Within r2SCAN meta-GGA, iridium diphosphide (IrP₂) in P2₁/c is found to have an elastic constant (C44) of 127 GPa, an elastic constant (C55) of 121 GPa, an elastic constant (C66) of 144 GPa, an elastic constant (C15) of 19.1 GPa, an elastic constant (C25) of -22.2 GPa and an elastic constant (C35) of -35.5 GPa.
MgFeIrO₆ in P-31c was studied in r²SCAN+U, where its field gradient Vzz (O) equals 6.63 ×10²¹ V/m², its field gradient's asymmetry (O) equals 0.18, its quadrupole coupling size (O) equals 4.11 MHz and its highest NQR line (O) equals 1.22 MHz.